Formula, Space group, Case, Theory, Result, measured
tetragonal Zn7Al2Ge7As16, #81, spin-paired calculation, HSE06 hybrid DFT, density 5.04 g/cc, -
BaZn(O2)2, I-42d, -, r2SCAN meta-GGA, density 4.94 g/cc; energy relative to competing phases 240 meV/atom; energy of cohesion 3.83 eV atom⁻¹, -
triclinic Ba6Mo5O20(BO3), #2, -, r²SCANh, density 4.72 g/cc; energy relative to competing phases 46 meV/atom, -
monoclinic LuAlO3, #11, -, r2SCAN meta-GGA, density 7.56 g/cc; energy relative to competing phases 46 meV/atom; energy of cohesion 6.86 eV atom⁻¹, "LuAlO3 (perovskite, Pnma): density = 8.34 g/cm³ (single crystal)"
trigonal ZnHfN2, #156, -, r2SCAN meta-GGA, density 9.37 g/cc; energy relative to competing phases -69 meV/atom; energy of cohesion 5.53 eV atom⁻¹, -
rhombohedral Pd2PtCu4, #166, -, r2SCAN meta-GGA, density 11.89 g/cc; energy relative to competing phases 70 meV/atom; energy of cohesion 4.28 eV atom⁻¹; density of states at the Fermi level 0.45 per eV per atom, -
tetragonal Rb2CdSnTe4, #121, -, r²SCAN+rVV10, density 5.28 g/cc; energy relative to competing phases -34 meV/atom; energy of cohesion 2.86 eV atom⁻¹, -
cubic La2Sn2O7, #227, -, r2SCAN meta-GGA, density 6.75 g/cc; energy relative to competing phases -120 meV/atom; energy of cohesion 5.93 eV atom⁻¹, -
orthorhombic ThZr2N4, #63, -, r2SCAN meta-GGA, density 8.21 g/cc; energy relative to competing phases -26 meV/atom; energy of cohesion 7.04 eV atom⁻¹, -
trigonal LiTa6Nb12C15S6, #162, -, r2SCAN meta-GGA, density 8.27 g/cc; energy relative to competing phases 37 meV/atom; energy of cohesion 7.28 eV atom⁻¹; density of states at the Fermi level 0.29 per eV per atom, -
triclinic Cu16SiB15NSe31, #1, -, r²SCANh, density 5.69 g/cc; energy relative to competing phases 52 meV/atom, -
γ-Cu5Zn8, -, -, r2SCAN meta-GGA, density 8.37 g/cc; energy relative to competing phases -13 meV/atom; energy of cohesion 2.53 eV atom⁻¹; density of states at the Fermi level 0.15 per eV per atom, -
ZnSc2Se4 spinel, -, -, r2SCAN meta-GGA, density 4.70 g/cc; energy relative to competing phases 14 meV/atom; energy of cohesion 4.44 eV atom⁻¹, -
triclinic K12BaY13BiS25, #1, -, r2SCAN meta-GGA, density 3.37 g/cc; energy relative to competing phases 47 meV/atom; energy of cohesion 4.84 eV atom⁻¹, -
triclinic Ba7Ca8Ni(O2)16, #1, -, PBE0, density 4.30 g/cc; energy relative to competing phases 101 meV/atom, -
Zr4BN, Imma, -, r2SCAN meta-GGA, density 6.12 g/cc; energy relative to competing phases 51 meV/atom; energy of cohesion 6.53 eV atom⁻¹; density of states at the Fermi level 0.34 per eV per atom, -